Computed values

niobium tungsten rhenium selenide Nb2WReSe8 (Pmm2), Ta_Re, on 1 of 4 sublattice sites; rVV10; substitution energy: -3.0 eV
iron tin bismuth oxide Fe2SnBiO6 (R3), Ir_Fe (3-fold site), on 1 of 8 sublattice sites; BEEF-vdW (remark: not the ground state; doubtful: it includes the strain energy of another functional's geometry); substitution energy: 1.8 eV
half-Heusler TiPtGe (F-43m), Fe substituting for Ti, 1 in 8; HSE06 (remark: doubtful: it includes the strain energy of another functional's geometry); substitution energy: 2.6 eV
intermetallic V3Mo (Fm-3m), Ti_Mo, on 1 of 8 sublattice sites; r²SCAN+D3(BJ); substitution energy: 0.5 eV